Simulation summary

## HfPtMn intermetallic (I4mm, tetragonal)
TM results
net magnetization: 0.00 μ_B/atom

## Sr₂LuFeO₆ (strontium lutetium iron oxide) (Fm-3m, cubic), +2% biaxial (001) strain at constant perpendicular cell length
HSE06 results
remark: not the ground state
net magnetization: 0.30 μ_B/atom

## MoMnFeZn intermetallic (F-43m, cubic)
MS2 results
remark: doubtful
net magnetization: 1.24 μ_B/atom

## Ni₂AuZn intermetallic (P4/mmm, tetragonal)
PBEsol results
net magnetization: 0.12 μ_B/atom

## Mg₆MnAs₂ (magnesium manganese arsenide) (P-62m, hexagonal), ordered, space group P-62m, 42% unlike pairs
HSE06 results
remark: not the ground state
net magnetization: 0.45 μ_B/atom

## Mn₃FeAl₄ intermetallic (P4/mmm, tetragonal)
MGGAC results
net magnetization: 1.38 μ_B/atom

## Mg4MnSTe4 (I-4)
B3PW91 results
net magnetization: 0.50 μ_B/atom

## PrAgAl₃ intermetallic (I4mm, tetragonal), biaxially strained by +1.5% in the (100) plane
PBEsol results
net magnetization: 0.44 μ_B/atom

## RuCuCo intermetallic (Pmm2, orthorhombic)
r2SCAN results
net magnetization: 0.71 μ_B/atom

## Mg₇CuO₈ (magnesium copper oxide) (R-3m, rhombohedral), P = 15 GPa
r2SCAN results
net magnetization: 0.06 μ_B/atom

## VTiMoS6 (P3m1)
LDA results
net magnetization: 0.02 μ_B/atom

## MnRh₂Cu₆ intermetallic (C2/m, monoclinic)
PBEsol results
net magnetization: 0.41 μ_B/atom

## MnCo₄Ga₅ intermetallic (P4/mmm, tetragonal)
AM05 results
net magnetization: 0.23 μ_B/atom

## Zn₃TlFeO₆ (zinc thallium iron oxide) (R3m, rhombohedral)
r2SCAN results
net magnetization: 0.45 μ_B/atom

## PuAl3 (Pm-3m)
r2SCAN results
remark: not the ground state; doubtful
net magnetization: 1.36 μ_B/atom

## Nb₄W₂CoNi intermetallic (R-3m, rhombohedral)
LDA results
net magnetization: 0.07 μ_B/atom